Calculated properties

CdBi2S4 (space group C2/m, #12) / r2SCAN / mean bond length between the Cd site and its 2 nearest neighbours 2.616 Å